gaseous TeCl(NEt2)⁻, doublet, anion of: chloro(diethylamido)tellurium
functional: ωB97X-D3(BJ)
E_ZPE: 3.783 eV

gaseous MgH(NEt2)⁻, doublet, anion of: (diethylamido)hydridomagnesium
functional: ωB97X-D3(BJ)
remark: the ion is at best metastable
E_ZPE: 3.861 eV

gaseous SeMe(tBu), name: (tert-butyl)(methyl)selenium
functional: ωB97X-D3(BJ)
E_ZPE: 4.364 eV

gaseous Se(OiPr)2⁺, doublet, cation of: diisopropoxoselenium
functional: ωB97X-D3(BJ)
E_ZPE: 5.387 eV

gaseous TiCl3(Me-amd)⁺, doublet, cation of: trichloro(N,N'-dimethylacetamidinato)titanium
functional: ωB97X-D3(BJ)
E_ZPE: 3.691 eV

gaseous V(NtBu)Cl3⁺, doublet, cation of: (tert-butylimido)trichlorovanadium
functional: ωB97X-D3(BJ)
remark: the ion is at best metastable
E_ZPE: 3.545 eV

gaseous Co(CF3)(CO)3⁻, doublet, anion of: tricarbonyl(trifluoromethyl)cobalt
functional: ωB97X-D3(BJ)
E_ZPE: 0.981 eV

gaseous Hf(allyl)(NMe2)3⁻, doublet, anion of: (allyl)tris(dimethylamido)hafnium
functional: ωB97X-D3(BJ)
E_ZPE: 8.410 eV

gaseous Cr(C2H4)(CO)4⁻, doublet, anion of: tetracarbonyl(ethylene)chromium
functional: ωB97X-D3(BJ)
E_ZPE: 2.369 eV